Within DFT-r2SCAN, Ag$_{3}$Al/hafnium silicate (remark: a learned potential made the glass) is found to have a vacuum work function of the separated metal slab of 4.160 eV and an unrelaxed work of separation of 0.488 J m⁻².
Within r²SCAN+rVV10, cubic calcium(100) covered by fcc aluminum(100) is found to have an ideal work of separation of 1.70 J m⁻², a d$_{min}$ (film–substrate) of 3.26 Å and a Φ(Al) − Φ(Ca) of 1.41 eV.